Relaxed structures from a DFT study of Al(CH3CH(CH2)CH3)Cl adsorbed on Al/Cu-terminated θ-CuAl2(101)

They can include metastable forms and reference structures, such as a clean host or a free molecule. Learned potentials proposed many of the starting structures, and made any amorphous part.

A slab (Al49C4ClCu24H9), relaxed in rev-vdW-DF2 with the first 30 atoms held:
87
Lattice="12.0884 0 0 -3.0221 11.6434 0 0 0 25" pbc="T T F"
Al 3.979 2.763 6
Al 10.023 2.763 6
Al 0.957 6.644 6
Al 7.001 6.644 6
Al -2.065 10.525 6
Al 3.979 10.525 6
Cu 0 1.254 6.348
Cu 6.044 1.254 6.348
Cu 3.022 5.135 6.348
Cu 9.066 5.135 6.348
Cu 0 9.016 6.348
Cu 6.044 9.016 6.348
Al 0.957 3.626 6.696
Al 7.001 3.626 6.696
Al 3.979 7.507 6.696
Al 10.023 7.507 6.696
Al 0.957 11.388 6.696
Al 7.001 11.388 6.696
Al 2.065 1.235 7.896
Al 8.11 1.235 7.896
Al -0.957 5.116 7.896
Al 5.088 5.116 7.896
Al 2.065 8.997 7.896
Al 8.11 8.997 7.896
Cu 3.022 3.607 8.244
Cu 9.066 3.607 8.244
Cu 0 7.488 8.244
Cu 6.044 7.488 8.244
Cu 3.022 11.369 8.244
Cu 9.066 11.369 8.244
Al 5.064 2.085 8.586
Al 11.122 2.088 8.6
Al 2.056 5.968 8.59
Al 8.091 5.962 8.588
Al -0.981 9.837 8.577
Al 5.066 9.832 8.59
Al 10.034 7.439 9.741
Al 0.963 11.326 9.735
Al 6.992 11.33 9.738
Al 0.975 3.589 9.75
Al 7.016 3.565 9.758
Al 3.995 7.448 9.768
Cu 2.997 2.045 10.15
Cu 9.05 2.042 10.14
Cu 6.035 5.923 10.145
Cu 3.023 9.806 10.149
Cu -0.011 5.924 10.15
Cu 9.046 9.816 10.164
Al 0.954 0.5 10.462
Al 7.033 0.479 10.51
Al 3.984 4.377 10.518
Al 10.03 4.374 10.505
Al 1.004 8.234 10.499
Al 6.997 8.277 10.53
Al 5.066 1.996 11.593
Al 2.035 5.882 11.649
Al -0.973 9.727 11.569
Al 11.058 1.985 11.671
Al 8.063 5.879 11.651
Al 5.092 9.772 11.683
Cu 3.058 0.406 12.011
Cu 9.095 0.419 12.032
Cu 0.014 4.311 12.033
Cu 6.074 4.3 12.033
Cu 3.071 8.194 12.049
Cu 9.082 8.19 12.001
Al 1.621 2.49 12.287
Al -1.371 6.403 12.339
Al 4.707 6.4 12.349
Al 1.688 10.271 12.33
Al 7.717 2.506 12.353
Al 7.9 10.475 12.383
Al 2.127 0.537 14.195
Cl -2.858 11.07 14.515
H 5.269 0.858 14.611
H 3.847 3.018 14.609
C 5.331 0.947 15.709
C 3.922 3.035 15.712
H 6.236 1.529 15.941
C 2.816 0.77 16.035
H 4.789 3.665 15.964
H 3.017 3.528 16.101
H 2.442 11.576 16.116
C 4.077 1.619 16.271
H -0.071 11.398 16.453
H 1.96 1.202 16.588
H 4.217 1.711 17.366

A slab (Al49C4ClCu24H9), relaxed in rev-vdW-DF2 with the first 30 atoms held:
87
Lattice="12.0884 0 0 -3.0221 11.6434 0 0 0 25" pbc="T T F"
Al 3.979 2.763 6
Al 10.023 2.763 6
Al 0.957 6.644 6
Al 7.001 6.644 6
Al -2.065 10.525 6
Al 3.979 10.525 6
Cu 0 1.254 6.348
Cu 6.044 1.254 6.348
Cu 3.022 5.135 6.348
Cu 9.066 5.135 6.348
Cu 0 9.016 6.348
Cu 6.044 9.016 6.348
Al 0.957 3.626 6.696
Al 7.001 3.626 6.696
Al 3.979 7.507 6.696
Al 10.023 7.507 6.696
Al 0.957 11.388 6.696
Al 7.001 11.388 6.696
Al 2.065 1.235 7.896
Al 8.11 1.235 7.896
Al -0.957 5.116 7.896
Al 5.088 5.116 7.896
Al 2.065 8.997 7.896
Al 8.11 8.997 7.896
Cu 3.022 3.607 8.244
Cu 9.066 3.607 8.244
Cu 0 7.488 8.244
Cu 6.044 7.488 8.244
Cu 3.022 11.369 8.244
Cu 9.066 11.369 8.244
Al 5.066 2.086 8.586
Al 11.12 2.087 8.601
Al 2.056 5.968 8.59
Al 8.091 5.962 8.589
Al -0.981 9.836 8.579
Al 5.066 9.836 8.588
Al 10.032 7.44 9.747
Al 0.964 11.326 9.731
Al 6.996 11.326 9.746
Al 0.976 3.588 9.751
Al 7.016 3.564 9.76
Al 3.994 7.449 9.766
Cu 2.999 2.046 10.145
Cu 9.049 2.04 10.144
Cu -0.011 5.925 10.15
Cu 6.034 5.922 10.147
Cu 3.022 9.807 10.148
Cu 9.046 9.811 10.159
Al 0.949 0.498 10.464
Al 7.027 0.482 10.509
Al 3.985 4.373 10.52
Al 10.032 4.373 10.504
Al 0.995 8.243 10.503
Al 7 8.271 10.525
Al 5.059 1.991 11.61
Al 2.035 5.885 11.644
Al 8.066 5.878 11.65
Al -0.982 9.73 11.585
Al 11.06 1.983 11.671
Al 5.083 9.767 11.673
Cu 3.048 0.404 11.995
Cu 9.093 0.416 12.035
Cu 0.017 4.311 12.031
Cu 6.073 4.299 12.034
Cu 3.064 8.197 12.046
Cu 9.081 8.191 12.013
Al 1.619 2.483 12.287
Al -1.369 6.402 12.34
Al 4.704 6.403 12.346
Al 1.698 10.291 12.332
Al 7.709 2.5 12.358
Al 7.847 10.413 12.389
Al 2.155 0.538 14.202
H 4.972 1.415 14.648
Cl -2.781 11.132 14.639
H 3.322 3.312 14.696
H 4.911 3.811 15.313
C 4.052 3.151 15.509
C 4.481 1.686 15.608
C 3.266 0.765 15.814
H 0.574 11.39 16.097
H 3.575 3.478 16.448
H 6.405 2.149 16.538
H 2.648 1.127 16.656
C 5.529 1.504 16.711
H 5.878 0.462 16.759
H 5.104 1.763 17.694

A slab (Al49C4ClCu24H9), relaxed in rev-vdW-DF2 with the first 30 atoms held:
87
Lattice="12.0884 0 0 -3.0221 11.6434 0 0 0 25" pbc="T T F"
Al 3.979 2.763 6
Al 10.023 2.763 6
Al 0.957 6.644 6
Al 7.001 6.644 6
Al -2.065 10.525 6
Al 3.979 10.525 6
Cu 0 1.254 6.348
Cu 6.044 1.254 6.348
Cu 3.022 5.135 6.348
Cu 9.066 5.135 6.348
Cu 0 9.016 6.348
Cu 6.044 9.016 6.348
Al 0.957 3.626 6.696
Al 7.001 3.626 6.696
Al 3.979 7.507 6.696
Al 10.023 7.507 6.696
Al 0.957 11.388 6.696
Al 7.001 11.388 6.696
Al 2.065 1.235 7.896
Al 8.11 1.235 7.896
Al -0.957 5.116 7.896
Al 5.088 5.116 7.896
Al 2.065 8.997 7.896
Al 8.11 8.997 7.896
Cu 3.022 3.607 8.244
Cu 9.066 3.607 8.244
Cu 0 7.488 8.244
Cu 6.044 7.488 8.244
Cu 3.022 11.369 8.244
Cu 9.066 11.369 8.244
Al 5.064 2.08 8.588
Al 11.109 2.073 8.581
Al 2.048 5.966 8.586
Al 8.101 5.968 8.604
Al -0.971 9.845 8.589
Al 5.072 9.844 8.591
Al 0.959 3.566 9.736
Al 7.001 3.563 9.749
Al 3.993 7.445 9.754
Al 10.051 7.46 9.767
Al 0.965 11.331 9.763
Al 7.014 11.318 9.762
Cu 9.039 2.033 10.141
Cu -0.016 5.927 10.139
Cu 6.028 5.919 10.146
Cu 3.006 9.801 10.146
Cu 3.006 2.049 10.153
Cu 9.055 9.799 10.152
Al 0.977 0.48 10.502
Al 7.002 0.482 10.506
Al 3.986 4.376 10.511
Al 10.025 4.364 10.481
Al 0.96 8.249 10.522
Al 7.017 8.246 10.504
Al 11.08 1.974 11.596
Al 2.03 5.883 11.635
Al 5.047 9.749 11.649
Al -0.995 9.762 11.642
Al 5.04 1.99 11.657
Al 8.046 5.86 11.668
Cu 3.042 0.427 12.045
Cu 9.086 0.416 12.03
Cu 0.026 4.293 12.003
Cu 6.06 4.298 12.034
Cu 3.051 8.188 12.029
Cu 9.094 8.178 12.039
Al 1.654 2.504 12.337
Al 7.693 2.502 12.328
Al -1.399 6.339 12.327
Al 1.665 10.281 12.349
Al 4.689 6.393 12.354
Al 7.699 10.261 12.352
H 9.43 3.423 14.229
Al -0.024 4.816 14.341
H 9.261 5.76 15.148
Cl 1.528 6.1 15.112
C 9.555 3.593 15.325
H 7.759 4.84 15.395
H -0.561 2.7 15.584
C 11.059 3.703 15.624
H 9.394 1.455 15.74
C 8.824 4.891 15.67
H 7.839 2.322 15.801
C 8.913 2.399 16.036
H -0.87 4.078 16.651
H 8.887 5.091 16.753
H 9.013 2.504 17.129

A slab (Al49C4ClCu24H9), relaxed in rev-vdW-DF2 with the first 30 atoms held:
87
Lattice="12.0884 0 0 -3.0221 11.6434 0 0 0 25" pbc="T T F"
Al 3.979 2.763 6
Al 10.023 2.763 6
Al 0.957 6.644 6
Al 7.001 6.644 6
Al -2.065 10.525 6
Al 3.979 10.525 6
Cu 0 1.254 6.348
Cu 6.044 1.254 6.348
Cu 3.022 5.135 6.348
Cu 9.066 5.135 6.348
Cu 0 9.016 6.348
Cu 6.044 9.016 6.348
Al 0.957 3.626 6.696
Al 7.001 3.626 6.696
Al 3.979 7.507 6.696
Al 10.023 7.507 6.696
Al 0.957 11.388 6.696
Al 7.001 11.388 6.696
Al 2.065 1.235 7.896
Al 8.11 1.235 7.896
Al -0.957 5.116 7.896
Al 5.088 5.116 7.896
Al 2.065 8.997 7.896
Al 8.11 8.997 7.896
Cu 3.022 3.607 8.244
Cu 9.066 3.607 8.244
Cu 0 7.488 8.244
Cu 6.044 7.488 8.244
Cu 3.022 11.369 8.244
Cu 9.066 11.369 8.244
Al 5.058 2.07 8.578
Al 11.116 2.072 8.589
Al 2.058 5.974 8.602
Al 8.085 5.967 8.589
Al -0.976 9.842 8.587
Al 5.076 9.848 8.589
Al 0.95 3.573 9.736
Al 7.004 3.565 9.717
Al 0.967 11.318 9.742
Al 10.036 7.447 9.759
Al 4.003 7.468 9.764
Al 7.018 11.326 9.763
Cu 9.074 2.041 10.137
Cu -0.02 5.926 10.138
Cu 9.057 9.803 10.148
Cu 3.002 2.055 10.166
Cu 6.017 5.928 10.155
Cu 3.013 9.804 10.151
Al 0.955 0.51 10.529
Al 7.047 0.476 10.505
Al 3.966 4.39 10.462
Al 10.046 4.367 10.503
Al 0.968 8.257 10.505
Al 7.006 8.255 10.52
Al 5.078 1.964 11.571
Al 8.077 5.87 11.619
Al -0.999 9.758 11.649
Al 5.058 9.767 11.648
Al 11.136 2.011 11.68
Al 1.987 5.87 11.669
Cu 3.041 0.428 12.002
Cu 9.116 0.438 12.043
Cu 0.018 4.303 12.022
Cu 6.072 4.277 11.989
Cu 3.046 8.189 12.036
Cu 9.092 8.178 12.034
Al 7.786 2.562 12.3
Al 4.637 6.348 12.328
Al 1.655 10.284 12.34
Al 7.726 10.283 12.344
Al 1.828 2.698 12.373
Al -1.356 6.383 12.354
Al 5.107 4.257 14.147
Cl 3.056 3.337 14.512
H 5.8 1.529 14.881
H 7.784 3.038 15.07
C 6.354 1.63 15.832
C 6.108 4.157 15.847
H 7.056 0.784 15.889
C 7.085 2.97 15.933
H 6.661 5.107 15.963
H 5.621 1.523 16.648
H 5.388 4.106 16.685
H 8.665 2.207 17.236
C 7.937 3.032 17.204
H 8.492 3.98 17.264
H 7.299 2.957 18.1

A slab (Al49C4ClCu24H9), relaxed in rev-vdW-DF2 with the first 30 atoms held:
87
Lattice="12.0884 0 0 -3.0221 11.6434 0 0 0 25" pbc="T T F"
Al 3.979 2.763 6
Al 10.023 2.763 6
Al 0.957 6.644 6
Al 7.001 6.644 6
Al -2.065 10.525 6
Al 3.979 10.525 6
Cu 0 1.254 6.348
Cu 6.044 1.254 6.348
Cu 3.022 5.135 6.348
Cu 9.066 5.135 6.348
Cu 0 9.016 6.348
Cu 6.044 9.016 6.348
Al 0.957 3.626 6.696
Al 7.001 3.626 6.696
Al 3.979 7.507 6.696
Al 10.023 7.507 6.696
Al 0.957 11.388 6.696
Al 7.001 11.388 6.696
Al 2.065 1.235 7.896
Al 8.11 1.235 7.896
Al -0.957 5.116 7.896
Al 5.088 5.116 7.896
Al 2.065 8.997 7.896
Al 8.11 8.997 7.896
Cu 3.022 3.607 8.244
Cu 9.066 3.607 8.244
Cu 0 7.488 8.244
Cu 6.044 7.488 8.244
Cu 3.022 11.369 8.244
Cu 9.066 11.369 8.244
Al 5.064 2.085 8.586
Al 11.122 2.088 8.6
Al 2.056 5.968 8.59
Al 8.091 5.962 8.588
Al -0.981 9.837 8.577
Al 5.066 9.832 8.59
Al 10.034 7.439 9.742
Al 0.964 11.326 9.735
Al 6.992 11.329 9.739
Al 0.976 3.588 9.751
Al 7.016 3.565 9.758
Al 3.995 7.447 9.768
Cu 2.998 2.045 10.149
Cu 9.051 2.041 10.14
Cu 6.035 5.923 10.146
Cu 3.023 9.806 10.149
Cu -0.01 5.923 10.151
Cu 9.046 9.816 10.164
Al 0.955 0.5 10.462
Al 7.034 0.478 10.511
Al 3.985 4.376 10.518
Al 10.03 4.374 10.505
Al 1.004 8.233 10.499
Al 6.998 8.277 10.53
Al 5.067 1.996 11.593
Al 2.036 5.881 11.649
Al -0.973 9.727 11.569
Al 11.059 1.984 11.672
Al 8.064 5.879 11.651
Al 5.093 9.772 11.682
Cu 3.059 0.406 12.009
Cu 9.096 0.418 12.033
Cu 0.015 4.311 12.033
Cu 6.075 4.3 12.033
Cu 3.071 8.194 12.049
Cu 9.082 8.191 12.001
Al 1.622 2.49 12.289
Al -1.371 6.403 12.339
Al 4.708 6.4 12.349
Al 1.688 10.27 12.329
Al 7.718 2.505 12.353
Al 7.905 10.479 12.386
Al 2.138 0.535 14.197
Cl -2.85 11.074 14.519
H 5.291 0.808 14.608
H 3.898 2.988 14.606
C 5.353 0.893 15.707
C 3.979 3.005 15.709
H 6.269 1.458 15.941
C 2.835 0.76 16.035
H 4.859 3.619 15.955
H 3.086 3.515 16.101
H 2.445 11.518 16.112
C 4.111 1.587 16.269
H -0.069 11.386 16.454
H 1.988 1.208 16.59
H 4.254 1.678 17.364
